DFT results

dissociation of adsorbed MoI4 into adsorbed MoI3 and I on Mo/Si-terminated tetragonal MoSi2(110) / harmonic transition-state theory on optB88-vdW//rev-vdW-DF2 (remark: the same calculation in rev-vdW-DF2 missed its lab check on barriers; the saddle has no imaginary mode on a rigid slab) / lg(k_fwd/s⁻¹) at 200 °C 8.1 / lg(k_fwd/s⁻¹) at 300 °C 8.9 / lg(k_fwd/s⁻¹) at 400 °C 9.5 / log10 of the site-normalized backward rate constant in s⁻¹ at unit coverages, 300 °C 10.6 / log10 of the fraction of gas-phase collisions with the surface that lead to reaction at 300 °C 0.0
corundum (aluminium oxide), P_i diffusion, path: the lowest for long-range travel, charge -1 / DFT (r2SCAN) (remark: a rival form or path lies close; not checked against measurements) / lowest eigenvalue of the saddle-point elastic dipole tensor relative to the orientation-averaged ground state (positive for lattice expansion) -1.1 eV / intermediate principal component of the activation elastic dipole, saddle point minus orientation-averaged ground state (positive if it expands the crystal) 5.2 eV / largest principal value of the saddle-point elastic dipole tensor relative to the orientationally averaged ground-state dipole tensor (positive for lattice expansion) 24.2 eV
gas-phase ion-pair formation e⁻ + SiH2(OtBu) → SiH(OtBu)⁺ + H⁻ + e⁻ / ωB97M-V//ωB97X-D3(BJ) (remark: not checked against measurements) / minimum energy thermochemically required for the reaction at 0 K 9.47 eV
gas-phase reaction P(tBu)3 → PH(tBu)2 + Me2C=CH2 / transition-state theory on ωB97M(2)//PBE0-D3(BJ) (remark: not checked against measurements) / base-10 logarithm of the high-pressure limiting rate constant (in s⁻¹) at 200 °C -17.4 / base-10 logarithm of the high-pressure limiting rate constant (in s⁻¹) at 300 °C -11.9 / base-10 logarithm of the high-pressure limiting rate constant (in s⁻¹) at 400 °C -8.0
gas-phase dissociative electron attachment e⁻ + InMeBr → InMe + Br⁻ / PBE0-D3(BJ)//ωB97X-D3(BJ) (remark: not checked against measurements) / minimum energy thermochemically required for the reaction at 0 K -0.90 eV
one added water molecule (whole or as two hydroxyls) in amorphous In-Ga oxide (In:Ga = 1:5), at a site beside a void where it rests at charge 0 as two hydroxyls, with O bonded to Ga at 1.96 Å, Ga at 2.25 Å, In at 2.31 Å, and O bonded to Ga at 1.91 Å, Ga at 1.96 Å, Fermi level at the conduction band minimum, against water vapour / HISS (remark: a learned potential made the glass; not checked against measurements, and a related check on crystals missed; without dispersion; one site in one model) / energy of formation for charge state 0 -0.37 eV
amorphous In-Ga-Zn oxide (In:Ga:Zn = 3:2:1), Ga atom (bonded to 4 O at 1.81 to 1.91 Å), defect-free, quenched sample 1 / LAK on r2SCAN geometries (remark: such values missed their lab check; a learned potential made the glass) / ⁷¹Ga NMR quadrupolar coupling parameter C_Q 18.0 MHz
methylated amorphous SiO2 (a model of SiOCH), with 2.8 Si-CH3 and 1.4 OH per nm², full inhibitor layer of methoxytrimethylsilane (bound by SiMe3(OMe) + H* → SiC3H9* + CH4O), 1.45 nm² cell, 0.7 molecules per nm² / r2SCAN+rVV10 (remark: another form might fill its gaps; one patch of a glass that a learned potential made; the slab may have a lower form; this layer may not form) / HOMO level of the slab relative to vacuum -7.04 eV / conduction-band edge of the slab with respect to the vacuum level -1.19 eV
gaseous Rh(acac)(chd), name: (acetylacetonato)(1,3-cyclohexadiene)rhodium / B2GP-PLYP-D3(BJ)//ωB97X-D3(BJ) (remark: not checked against measurements) / vertical ionization energy 7.48 eV / AIE 7.29 eV / adiabatic electron affinity EA_ad 0.00 eV / vertical photodetachment energy of the anion 0.66 eV
(111)-oriented SrTiO3/CaHfO3 perovskite superlattice, 3 and 1 cation planes in turn, stress-free, space group R3 / r2SCAN+rVV10 (remark: not checked against measurements) / normalized projection of the VBM onto O atoms 0.96 / normalized projection of the CBM onto Ti atoms 0.86 / normalized projection of the CBM onto O atoms 0.06 / normalized projection of the CBM onto Hf atoms 0.05
tetragonal diplatinum silicide (I4/mmm), Cl_Si center / LAK + defect scattering theory (remark: not checked against measurements) / Tr(Δρ_0)/(3c) (c → 0) 24.0 μΩ cm per at.%
silicon dangling bond with three silicon back bonds near the interface of HfO2 on SiO2/Si(001), bottom interface Si(001)/SiO2, no. 4, 0.7 Å on the Si side / TASK (remark: one site in one model; the same calculation in HSE06 failed its lab check) / effective correlation energy U for defect charge q = 0 0.95 eV
GaAs (P63mc), slip by 1/3[2-1-10] on (0001), in the shuffle set / DFT (r2SCAN) (remark: not checked against measurements) / γ_usf, relaxed parallel as well as perpendicular to the slip plane 1256 mJ/m² / position of the unstable stacking fault as a fraction of the slip vector (normal and lateral relaxation) 0.5
reaction [In(H2O)6]³⁺ + C2H4NO2⁻ ⇌ [In(C2H4NO2)(H2O)4]²⁺ + 2 H2O in aqueous solution, ligand, in any protonation state: glycinate / r2SCAN-D4/SMD//B3LYP-D4 with no outer waters (remark: the same calculation in ωB97M-V/SMD missed its lab check; the method's mean absolute error on like measurements is 8.8 log units) / base-10 logarithm of the binding constant K at 25 °C 19.9
O_i in amorphous InGaZnO4 generated with a cooling rate of 270 K/ps, Fermi level at the conduction band edge, relative to ½O2 / HSE06 (relaxed in HSE06) (remark: a learned potential made the glass; not checked against measurements, and a related check on crystals missed) / standard deviation of the defect formation energy across sites (q = 0) 0.21 eV / standard deviation of the defect formation energy across sites (q = -1) 0.35 eV / standard deviation of the defect formation energy across sites (q = -2) 0.37 eV
the gas-phase dissociative ionization e⁻ + TaF5(NMe3) → TaF4(NMe3)⁺ + F + 2 e⁻ / B2GP-PLYP-D3(BJ)//ωB97X-D3(BJ) (remark: not checked against measurements) / minimum energy thermochemically required for the reaction at 0 K 12.34 eV
cubic ruthenium monoaluminide (Pm-3m), freestanding (111) thin film (t = 1.12 nm), 13-atomic-layer slab, Al termination on both surfaces, ordered H overlayer adsorbed on the upper one at a coverage of 6.5 atoms/nm², 300 K, current ∥ [1-21] / PBEsol on rescaled r2SCAN geometries (remark: not checked against measurements) / ballistic conductance per unit width for a Fermi level shift of -0.2 eV 12.4 G₀/nm / ballistic conductance per unit width for a Fermi level shift of -0.1 eV 12.2 G₀/nm / ballistic conductance per unit width for a Fermi level shift of +0.1 eV 10.6 G₀/nm / ballistic conductance per unit width for a Fermi level shift of +0.2 eV 9.42 G₀/nm
Al3Zr (I4/mmm), off-center Cl on Zr's site, D023 structure / LAK + defect scattering theory (remark: not checked against measurements) / Tr(Δρ_0)/(3c) (c → 0) 54.8 μΩ cm per at.%
native oxide of tungsten, modeled as amorphous WO3 with 4.1 OH per nm², reaction C3H9OSi* + H2 → C3H10OSi + H* at a full inhibitor layer of (dimethylamino)trimethylsilane (bound by SiMe3(NMe2) + H* → SiC3H9* + C2H7N; 2.7 per nm²), 1.46 nm² supercell, gas pressure 10 Pa / transition-state theory on optB88-vdW//r2SCAN+rVV10 (remark: r2SCAN+rVV10 missed its lab check on layers' densities and losses; one patch of a glass that a learned potential made; with estimated vibrations) / log10 k_fwd (k_fwd in s⁻¹, adsorbed reactant) at 250 °C -12.6
interstitial N at the Σ3 (111)[1-10] symmetric tilt grain boundary in bcc Mo, one N atom per 0.17 nm² of boundary, pulled along its normal at 0 K with the lateral lattice held, 30-site bicrystal 4.5 Å across at its narrowest with boundaries 14 Å apart / DFT (r2SCAN) (remark: not checked against measurements; the boundary with N gave way in part first, so it may depend much on the loading steps) / ideal tensile strength change Δσ_max/σ_max(clean GB) -12.5 %
tetragonal (P42/nmc) ZrO2, clamped to the polar phase's (011) plane at -1% biaxial strain, in its own lowest orientation / HSE06 on r2SCAN+rVV10 geometries (remark: not checked against measurements) / theoretical band-gap energy 5.70 eV
[Hf(C4H3O6)(OH)2(H2O)]− in water, distorted octahedral, singlet, ligand bound by 1 alcohol O and 2 carboxyl O, protonated at alcohol O; ligand, in any protonation state: L-tartrate / B3LYP-D4/C-PCM with no outer waters / bond length from Hf to the ligand's alcohol O 2.038 Å / length of the shortest bond between Hf and a carboxyl O of the ligand 2.209 Å / longest bond distance between Hf and a carboxyl O of the ligand 2.236 Å / d(Hf–OH) 2.008 Å / Hf–O(water) bond distance 2.264 Å
CH2C(CH2)NC* decomposition to CH2CCH2* + CN* on an Ni-terminated δ-Ni2Si(100) slab with axes labelled so that b < a < c / RPBE//rev-vdW-DF2 / forward activation barrier from the adsorbed reactant 1.30 eV
3C-carborundum, Zn_C center, defect charge +1, spin moment 3 μ_B, concentration 1·10²⁰ cm⁻³, neglecting scattering by free electrons and holes / HSE06 (partly with r2SCAN force constants) + T-matrix and Boltzmann transport (remark: the same calculation in r2SCAN missed its lab check on dopants that give free carriers; the defect's scattering is probably a little low; leaves out scattering by the defect's spin or reorientation; may not be converged in the phonon mesh; from a small supercell, whose images affect the defect strongly) / κ_lat(200 K) 289 W/(m·K) / κ_lat(400 K) 172 W/(m·K) / κ_lat(600 K) 126 W/(m·K)
corundum-type gallia, Na_i center / DFT (r2SCAN) / distance between Na and its nearest neighbor O in the +1 charge state 2.10 Å
low-k organosilicate glass (SiCOH) with a 2:3 CH3:Si ratio (Si27C18O45H54 supercell), reaction Si-CH3 + H2O → Si-OH + CH4 of one molecule with one Si-CH3 bond, single typical site: bond length 1.84 Å, Si under attack with 3 O and 1 C neighbors, departing C with 3 H and 1 Si neighbors and angles to the bond of 110°, 111° and 111° / r2SCAN on r2SCAN+rVV10 geometries (remark: barely checked against measurements; the glass is a bond-switching model; probably about 0.2 eV too low, to judge by coupled cluster on molecules) / TS energy (relative to the isolated molecule and bare glass) 1.87 eV / E_act with respect to the molecule's most favorable state next to the bond 2.14 eV
Si vacancy near the SiO2/4H-SiC(0001) and (000-1) interfaces, 5.8 Å into the 4H-SiC from interface 1, the Si face, (0001), of 4H-SiC against SiO2, at a site bonded to 4 C, Fermi level at the VBM of 4H-SiC, against Si / DFT (r2SCAN) (remark: one site in one model; not checked against measurements) / formation energy for a defect charge of -1 8.45 eV / formation energy for a defect charge of -2 10.46 eV / formation energy for a defect charge of -3 12.98 eV
polar o-phase (Pca21) Hf0.5Zr0.5O2 (011) film with 8 layers of metal ions and vacuum on both sides, polar axis c, Hf and Zr in alternate planes, at +3% biaxial strain, bare, faces named by its polarization as cut / r2SCAN+rVV10 (remark: not checked against measurements; the film left that phase as it relaxed, and what it became depends on the search) / surface excess stress per side of the slab, parallel to the 5.41 Å cell axis (negative if compressive) -5.60 N/m / half the slab's total excess 2D stress perpendicular to the 5.41 Å lattice vector (tensile positive) 7.44 N/m / absolute off-diagonal in-plane component of the excess stress tensor per face, with one axis along the 5.41 Å cell edge 0.08 N/m
elemental silicon, Zr_Si center / G₀W₀@r2SCAN + r2SCAN relaxation energies (remark: not converged with the cell's size; less sure for a partly filled d or f shell; a charge may not be stable; not checked against measurements) / transition level ε(2+/+) measured from the VBM 0.02 eV
β-Si3N4(0001) with 6.0 NH2 and 6.0 NH per nm², etch step (*N)2(*NH)SiF + H2O(g) → (*N)2SiF(OH)···*NH2 (H2O adding across the Si-N back bond (to *NH); biaxially strained by -2%), 1.44 nm² cell / RPBE//r2SCAN+rVV10 (remark: not checked against measurements) / adsorption energy E_ads before reaction (negative = exothermic) -0.15 eV / reaction energy from separated reactants to product 1.31 eV
amorphous Ga-Zn mixed oxide with a molar Ga-to-Zn ratio of 1:1, Ga atom (neighbours O at 1.81, 1.86, 1.89, 2.06 and 2.13 Å; nearest metal Ga at 2.78 Å; 2.4 Å from the defect) at interstitial H (charge +1; as a hydroxyl; nearest metals Ga at 2.4 Å, Ga at 2.4 Å, Ga at 2.9 Å, Ga at 3.1 Å and Ga at 3.7 Å) / DFT (r2SCAN) (remark: not checked against measurements; a learned potential made the glass; without the cell's charged background, about 0.2 eV higher per unit of positive charge; with the core hole its sign may differ) / Ga 1s binding energy shift without final-state effects, relative to the Ga average in the defect-free film 0.10 eV / initial-state gallium 1s core-electron binding energy minus that of the same atom without the defect 0.42 eV
gas-phase reaction HfMe3 → HfMe2 + Me / a collision-limit estimate on ωB97M(2)//PBE0-D3(BJ) (remark: not checked against measurements) / log10 of an upper bound on the high-pressure rate constant in s⁻¹ at 200 °C -16.7 / log10 of an upper bound on the high-pressure rate constant in s⁻¹ at 300 °C -10.8 / log10 of an upper bound on the high-pressure rate constant in s⁻¹ at 400 °C -6.6